When Bi2GaTaO7 (space group Imma) is calculated with r²SCAN, the shear modulus is 74.9 GPa, the Young's modulus is 198 GPa, the Poisson ratio is 0.32, the density is 9.16 g/cm³, the hydrostatic bulk modulus is 182 GPa and the universal anisotropy index is 0.10. We ran r²SCAN on monoclinic Cu$_{2}$Y$_{2}$Si (space group No. 15) and found that its net magnetic moment is 0.00 μB per atom. When monoclinic Ni$_{8}$CoFe$_{2}$ (space group No. 12) is calculated with r²SCAN, the elastic constant (C44) is 146 GPa, the elastic constant (C55) is 72.9 GPa, the elastic constant (C66) is 151 GPa, the elastic constant (C15) is -29.3 GPa, the elastic constant (C25) is 8.7 GPa and the elastic constant (C35) is 21.9 GPa. When tetragonal RhBa$_{2}$N (space group No. 122) is calculated with HSE, the calculated band gap is 0.00 eV. When tetragonal ZnCoAs (space group No. 129) is calculated with r²SCAN, the bulk modulus is 121 GPa. When rhombohedral IrFrCl$_{6}$ (space group No. 166) is calculated with r2SCAN+rVV10, the reflectance (450 nm) is 11 %, the reflectance (550 nm) is 5 %, the reflectance (633 nm) is 4 % and the reflectance (650 nm) is 5 %. When Sc4C2BiAs (space group P-6m2) is calculated with r²SCAN, the colour CIELAB (L*) is 75, the colour CIELAB (a*) is -5, the colour CIELAB (b*) is 3 and the colour CIELAB (C*) is 6. We ran r2SCAN+U+rVV10 shifted to the HSE06 gap on AgFe2Cl6 (space group C2) and found that its calculated onset above band gap is 0.37 eV, its onset of direct absorption at 10 per μm is 2.44 eV, its direct absorption at 589 nm is 1.7 per μm and its efficiency of an ideal solar cell 0.5 μm thick by direct absorption is 16.3 %. When monoclinic Y$_{6}$As$_{3}$PSe$_{2}$ (space group No. 12) is calculated with r²SCAN, the plasma frequency is 4.12 eV, the rms Fermi velocity is 7.89 ×10⁵ m/s, the resistivity times mean free path is 23.4 ×10⁻¹⁶ Ω m², the lowest plasma frequency is 3.99 eV, the highest plasma frequency is 4.25 eV and the resistivity times mean free path along best axis is 21.9 ×10⁻¹⁶ Ω m². When monoclinic Y$_{6}$Sb$_{3}$As$_{2}$Se (space group No. 12) is calculated with r2SCAN+rVV10, the states at the Fermi level is 0.18 per eV per atom. When hexagonal Rh$_{6}$BaSb$_{4}$ (space group No. 187) is calculated with r²SCAN, the calculated band gap with spin-orbit coupling is 0.00 eV. When Ag4Bi3GeTe8 (space group R-3m) is calculated with r2SCAN+rVV10, the mean Bader basin volume (Ag) is 20.6 Å³, the mean Bader basin volume (Bi) is 26.3 Å³, the mean Bader basin volume (Ge) is 20.9 Å³ and the mean Bader basin volume (Te) is 33.2 Å³.